DFT results

compound	theory	remark	result
orthorhombic YSi(010)/tetragonal MgTa2O6(101) interface	r2SCAN+rVV10	this method failed a lab check: work of separation	ideal work of separation (W_sep) 1.52 J/m²
trigonal GeO2(10-10)/orthorhombic Sr3P4(010) interface	r2SCAN+rVV10	-	ideal work of separation (W_sep) 1.98 J/m²; closest atomic contact across the interface 1.68 Å; interfacial dipole 3.70 eV
cubic SrS(100)/cubic CdS(110) interface	r2SCAN+rVV10	-	ideal work of separation (W_sep) 0.443 J/m²; closest atomic contact across the interface 2.70 Å; interfacial dipole -1.25 eV
R-3m PdCoO2(01-12) on P4/mmm FePt(101)	r2SCAN+rVV10	-	ideal work of separation (W_sep) 2.44 J/m²; closest atomic contact across the interface 1.91 Å; work function difference (PdCoO2 minus FePt) 0.304 eV
cubic Au(100)/orthorhombic Al4CO4(010) interface, fit 3	r2SCAN+rVV10	this method failed a lab check: work of separation	ideal work of separation (W_sep) 1.24 J/m²
rhombohedral KYS2(10-14)/hexagonal BaAgP(11-20) interface	r2SCAN+rVV10	-	ideal work of separation (W_sep) 0.732 J/m²; closest atomic contact across the interface 2.73 Å; interfacial dipole -0.0403 eV
rhombohedral Bi2Te3(0001)/orthorhombic InS(010) interface	r2SCAN+rVV10	-	ideal work of separation (W_sep) 0.270 J/m²; closest atomic contact across the interface 3.55 Å; interfacial dipole -0.507 eV
hexagonal AuSn(10-11)/hexagonal Er(0001) interface	r2SCAN+rVV10	-	ideal work of separation (W_sep) 3.07 J/m²; closest atomic contact across the interface 2.80 Å; work function difference (AuSn minus Er) 1.24 eV